DFT results

I3InNb (space group No. 2) by r²SCAN+rVV10 => formation energy from the elements -0.5 eV/atom